DFT results

Compound & Space group & Case & Theory & Result \\
\hline
Ti2AgPdGa2 & P-6m2, hexagonal & at 12 GPa & r2SCAN+SOC & density of states within about 0.2 eV of the Fermi level 0.653 states/eV per atom \\
V2TaWGe8 & P-1, triclinic & - & N12 & formation energy -0.3 eV/atom \\